Simulation summary

Formula	Space group	Case	Functional	Remark	Substitution energy E_sub [eV]
ZnCoSc	P31m	Ir on the Co site (Ir_Co) (next to 6 Sc and 3 Zn), 1 in 9	PBEsol	-	-1.04
TaCrN	P31m	C substituting for N (site 2 of 2), 1 in 9	r²SCAN	-	0.87
La2Au4Ga3Al	C222	Pd substituting for Au (site 2 of 3), 1 in 12	TM	doubtful: it includes the strain energy of another functional's geometry	-0.32
NiRh4Ca2B4	Fmmm	Zr on the Ca site (Zr_Ca), 1 in 8	PET-MAD-S 1.6 (machine-learned potential)	-	0.17
L10 PtCo	-	Ti on the Pt site (Ti_Pt), 1 in 16	r²SCAN	doubtful	-0.87
OsSr2O6	P-3	Sc on the Sr site (Sc_Sr), 1 in 6	HSE06	doubtful: it includes the strain energy of another functional's geometry	-1.48
MoWS3Se	P-6m2	Ti on the W site (Ti_W) (site 2 of 2), 1 in 6	r²SCAN+D3(BJ)	-	-0.71
RuK2Br6	Fm-3m	Se on the Br site (Se_Br), 1 in 24	LDA	doubtful: it includes the strain energy of another functional's geometry	1.71
Sc5Sb3S	P-31m	P substituting for S, 1 in 6	r²SCAN+SOC	doubtful: it includes the strain energy of another functional's geometry	1.23
CrB-type ScSi	Cmcm	Au substituting for Sc, 1 in 14	MS0	doubtful: it includes the strain energy of another functional's geometry	2.12
RuLaBa2O6	P-1	Rb on the Ba site (Rb_Ba), 1 in 6	r²SCAN+rVV10	not the ground state; doubtful: it includes the strain energy of another functional's geometry	3.84
KGeTaS5	P-1	Mo substituting for Ta, 1 in 6	HSE06	doubtful: it includes the strain energy of another functional's geometry	2.45